1. Ir1 Pt1 Ti1 [P63/mmc]: PET-OMAD-S (machine-learned potential) VRH shear modulus G 96.20 GPa, Young's modulus (Voigt–Reuss–Hill average) 256.1 GPa, second-order elastic constant C11 409.6 GPa, second-order elastic constant C12 242.6 GPa, second-order elastic constant C13 123.4 GPa, second-order elastic constant C33 478.1 GPa